formula, space group, theory, result
cesium copper cadmium chloride Cs3Cu2CdCl9, "C2/m, monoclinic", r2SCAN+U+rVV10, magnetic moment 0.00 Bohr magnetons per atom
intermetallic Pt5GaSn, "P4/mmm, tetragonal", r2SCAN, theoretical band gap with SOC 0.00 eV
Ag3Br6F2Pt, "C2/m, monoclinic", r2SCAN+rVV10, formation enthalpy -0.60 eV atom⁻¹
intermetallic Zr5Ti, "Amm2, orthorhombic", r2SCAN, Zr-4d N(E_F) per eV per Zr atom 0.67; Ti-3d N(E_F) per eV per Ti atom 0.92
LiGd2RuO6, P21/c, r2SCAN, effective hole mass parallel to b 3.0 m_0; hole effective mass at 23 degrees from the direction perpendicular to the bc plane 4.0 m_0; m*_h (3° off [10−1]) 43 m_0
YUS3, Pnma, r2SCAN, average volume per atom 22.3 A^3/atom
Sb2Si2Y5, "Cmce, orthorhombic", r2SCAN+rVV10, compression modulus 65 GPa
IrPdIn2, P4/mmm, r2SCAN, Re ε_r at 633 nm wavelength 1.6; dielectric loss factor ε″ at 633 nm wavelength 15
BLiO5V2, "P21/c, monoclinic", r2SCAN+U, magnetic moment 0.00 Bohr magnetons per atom
lead technetium fluoride PbTcF6, "C2/m, monoclinic", r2SCAN, average volume per atom 18.4 A^3/atom
Sb2Sc3Te, "Immm, orthorhombic", r2SCAN+rVV10, average volume per atom 25.2 A^3/atom
ClHg2P, "Pmma, orthorhombic", r2SCAN+rVV10, formation enthalpy -0.37 eV atom⁻¹
Sr2Ag5Zn12, R-3m, r2SCAN, interband contribution to ε_2 at 0.5 eV 160; interband contribution to ε_2 at 0.75 eV 85; interband contribution to ε_2 at 1 eV 56; interband contribution to ε_2 at 1.25 eV 36; interband contribution to ε_2 at 1.5 eV 20; interband contribution to ε_2 at 2 eV 12
CFeO7S, "P-1, triclinic", r2SCAN+U+rVV10, compression modulus 27 GPa
Y2Ru3Cu, R-3m, r2SCAN, formation enthalpy -0.29 eV atom⁻¹
intermetallic YbPt4Hg, "F-43m, cubic", r2SCAN, Pt–Pt nearest-neighbor distance 2.67 Å; first-neighbor distance r(Pt–Hg) 3.14 Å; first-neighbor distance r(Yb–Pt) 3.14 Å